DFT results

Calculations on Sb8Se3 [R-3m, no. 166] with r2SCAN+D4 yield a formation energy of -0.10 eV/atom. Calculations on La2SbTe3 [P4/nmm, no. 129] with r2SCAN+rVV10 yield a formation energy of -1.56 eV/atom. Calculations on Mn2TiGa [P4/mmm, no. 123] with r²SCAN yield a formation energy of -0.28 eV/atom. Calculations on LiNbO3-type MgSnO3 with PBEsol yield a formation energy of -2.15 eV/atom. With r²SCAN, we obtain for BaPd5Si2 [Immm, no. 71] a formation energy of -0.70 eV/atom. Calculations on Sc6SbSe4 [Cmcm, no. 63] with r²SCAN yield a formation energy of -1.53 eV/atom. Calculations on wolframite-type MgWO4 with r2SCAN+rVV10 yield a formation energy of -2.70 eV/atom. In experiments on MgWO4 (P2/c), the formation enthalpy is -366.3 kcal/mol, or -2.647 eV/atom (298 K). Calculations on Sr3ZnAs2O9 [P-3m1, no. 164] with r2SCANh yield a formation energy of -2.21 eV/atom. With r²SCAN, we obtain for AgCu2AsS4 [I-42m] a formation energy of -0.24 eV/atom. With revTPSS, we obtain for LaMn2P2 [I4/mmm, no. 139] a formation energy of -0.99 eV/atom. With revTPSS, we obtain for Th2TiAl3 [R-3m, no. 166] a formation energy of -0.38 eV/atom. Calculations on Tl8Pb [I4/mmm] with r²SCAN yield a formation energy of 0.01 eV/atom. With r²SCAN, we obtain for Ti8C3N2 [R-3m] a formation energy of -1.18 eV/atom. Calculations on LiVOF3 [P2_1, no. 4] with r2SCAN+U yield a formation energy of -2.98 eV/atom. Calculations on Rb2Ti4O9 [C2/m] with r2SCAN+U yield a formation energy of -3.09 eV/atom. Calculations on TiV2C2 [R-3m, no. 166] with r²SCAN yield a formation energy of -0.74 eV/atom. Calculations on chalcopyrite LiInTe2 [I-42d, no. 122] with HSE06 yield a formation energy of -0.77 eV/atom. Calculations on Cu6ZrWS8 [F-43m, no. 216] with r2SCAN+rVV10 yield a formation energy of -0.63 eV/atom. Calculations on NaDy3S4 [Pm-3m, no. 221] with r²SCAN yield a formation energy of -2.22 eV/atom. Calculations on La2Ni3P4 [P-4m2, no. 115] with r²SCAN yield a formation energy of -1.10 eV/atom. With r²SCAN, we obtain for B2 AuZn [Pm-3m, no. 221] a formation energy of -0.22 eV/atom. Measurements on it find a formation enthalpy of -46.1 kJ/mol (298 K). Calculations on BaPdH3 [P6_3/mmc, no. 194] with r²SCAN yield a formation energy of -0.43 eV/atom. Calculations on Cu3InO6 [Cmmm, no. 65] with r2SCAN+U yield a formation energy of -0.86 eV/atom. Calculations on Hg2P2O7·2H2O [P-1, no. 2] with r2SCAN+rVV10 yield a formation energy of -1.51 eV/atom.